Within CHGNet 0.3.0 (machine-learned potential), a sheet of Hg6TeS3Se2 (+0.8% biaxial strain in its plane) is found to have an E_strain of 0.328 meV atom⁻¹ and a mean in-plane 2D stress (positive = tensile) of 0.186 N/m.
Nb8Au (space group I4/mmm) (-2% biaxial strain in the (001) plane) was studied in PET-OMAD-S (machine-learned potential), where its E_strain equals 8.497 meV atom⁻¹ and its average in-plane stress (σ_xx + σ_yy)/2 (tensile > 0) equals -4.074 GPa.
Within PET-OMAD-S (machine-learned potential), TlInB₂O₆ (space group R3̄, no. 148) (-3% (112̄0) biaxial strain, out-of-plane dimension fixed) is found to have an E_strain of 21.31 meV atom⁻¹ and an average in-plane stress (σ_xx + σ_yy)/2 (tensile > 0) of -11.12 GPa.
TiPd₃ (space group Pmmn, no. 59) (-1.5% (001) biaxial strain) was studied in MACE-MPA-0 (machine-learned potential), where its E_strain equals 6.050 meV atom⁻¹ and its average in-plane stress (σ_xx + σ_yy)/2 (tensile > 0) equals -4.351 GPa.